compound, symmetry, method, result
WBaS₄, Pnna, HSE06, calculated direct band gap 2.33 eV
YAsP₄, P2₁/m, HSE06, calculated direct band gap 1.27 eV; calculated SOC-corrected band gap 0.78 eV
AgBa₂AsSe, P6₃/mmc, HSE06, calculated direct band gap 1.25 eV; calculated SOC-corrected band gap 1.05 eV
ordered Sc₀.₇₅Al₀.₂₅N, R-3m, HSE06, calculated direct band gap 2.66 eV; calculated density 4.30 g cm⁻³; energy above the convex hull of competing phases 104 meV per atom
Cs₂GeSe₃, C2/m, HSE06, calculated direct band gap 2.76 eV; calculated SOC-corrected band gap 2.65 eV
Li2Mg2Hg3Al2S9, P1, HSE06, calculated direct band gap 2.96 eV
AlBaSiO₄F, P2₁/c, HSE06, calculated direct band gap 6.43 eV
OsRuTe₄, P2/m, HSE06, calculated direct band gap 1.57 eV; calculated SOC-corrected band gap 1.00 eV
TaLaSr₂O₆, P2₁/c, HSE06, calculated direct band gap 5.50 eV
WMnYO₆, Pna2₁, HSE06, calculated direct band gap 2.57 eV
V₅S₈ (pentavanadium octasulfide), C2/m, HSE06, calculated direct band gap 1.10 eV
Mo₃Ir₂O₁₂, R-3c, HSE06, calculated direct band gap 2.72 eV